First-principles data

1. TlF3 (space group No. 62), p-type conduction: HSE06 with spin–orbit coupling (remark: The holes are so heavy that they may hop rather than move in bands, which the calculation assumes) thermopower S with 1e+18 carriers/cm³ at 900 K 936 uV/K, thermopower S with 1e+19 carriers/cm³ at 900 K 738 uV/K, thermopower S with 1e+20 carriers/cm³ at 900 K 539 uV/K, thermopower S with 1e+21 carriers/cm³ at 900 K 341 uV/K